Computed values

* In4PAs2Sb [I-42m], Zn substituting for In, 1 in 16: r²SCAN unit-cell edge length a 6.126 angstrom, c 12.29 angstrom, average distance from the dopant site to its 4 nearest neighbors 2.508 angstrom, relative change in mean atomic volume -1.581 %
* RhNiCu2 [I-4m2], (100) surface, 7.3 Å film: GGA-PBEsol surface energy γ 2.2 J m-2
* Au<sub>2</sub>Ga<sub>2</sub>Sb (0001) [P6<sub>3</sub>/mmc, No. 194], 6.4-Å-thick slab: GGA-PBEsol surface energy γ 0.7 J m-2
* BaRh<sub>2</sub>In (11-20) [R-3m, No. 166], 9.2-Å-thick slab: r²SCAN surface energy γ 1.0 J m-2
* rubidium nickel tribromide (10-10) [P6<sub>3</sub>/mmc, No. 194], 18.8-Å-thick slab: optPBE-vdW (remark: not the ground state) electron affinity 4.3 eV
* Ca<sub>4</sub>BiTe<sub>2</sub>Br (100) [I4/mmm, No. 139], 15.7-Å-thick slab: HISS+SOC electron affinity 2.4 eV
* Ta4FeCo [I422], (100) surface, 12.1 Å film: HISS (remark: doubtful: the k-mesh, or the interpolation on it, may be too coarse) density of states N(E) averaged over approximately E<sub>F</sub> ± 0.2 eV 0.598 states/eV per atom
* LaTa2Ir2 [I4/mmm]: HSE stiffness matrix element C33 207.5 GPa, stiffness matrix element C44 52.96 GPa, ν (Hill average) 0.333
* ZnMoN2 [P63/mmc]: LDA (remark: doubtful: it includes the strain energy of another functional's geometry) enthalpy of formation -0.6 eV per atom
* BaMg<sub>2</sub>Ag<sub>2</sub>Ga<sub>2</sub> (10-11) [R-3m, No. 166], 3.9-Å-thick slab: HSE density of states N(E) averaged over approximately E<sub>F</sub> ± 0.2 eV 0.446 states/eV per atom
* Ru<sub>2</sub>CoNi<sub>2</sub>Al<sub>5</sub> [P4/mmm, No. 123]: r²SCAN unit-cell edge length a 2.947 angstrom, c 14.22 angstrom
* cubic hafnium(IV) nitride: r²SCAN theoretical largest spacing between adjacent energy levels near the Fermi level 1.358 eV, theoretical occupied-unoccupied gap 1.358 eV; vs observed: band gap 1.8 eV (cubic Th3P4 type, nearly direct; spectroscopy combined with theory, soft X-ray spectroscopy)